Simulation summary

Compound; Symmetry; Case; Theory; Result
CdSnSTe; R3m; -; PET-OMat-S (machine-learned potential); lowest optical phonon at the zone centre (negative if imaginary) 58.18 cm⁻¹
intermetallic Fe₂Pt₂PdNi; Cm; +1.2% uniaxial strain along [100]; LDA; calculated band gap 0.00 eV